DFT results

PBEsol ΔSCF on r2SCAN+rVV10 geometries predicts that a C atom (in C4H10O3P; bonded to 2 H, C and P) of reacted BuPO3H2 (split into C4H10O3P (on Mo) and H (on O)) on Mo(110) slab with a p(2×1) array of O adatoms in threefold-coordinated hollows (½ monolayer) (surface coverage 0.55 nm⁻²) (remark: its lab check passed, but had no case like this; other products may be lower) has a BE(C 1s) relative to the Fermi edge with single-line experimental calibration of 285.31 eV. r2SCAN ΔSCF on r2SCAN+rVV10 geometries predicts that a C atom (bonded to 2 H, C and Zn; C-C 1.53 Å, C-Zn 1.96 Å) of intact adsorbed ZnEt2 on monoclinic HfO₂(1̄11) fluorinated to 18.3 F atoms/nm² (surface coverage 0.76 nm⁻²) (remark: its lab check passed, but had no case like this; the surface is metastable, as it has a lower form; a bond of the surface opens) has a C 1s BE (vs. E_vac of the adsorbate-free surface, one-point calibration to experiment) of 289.63 eV.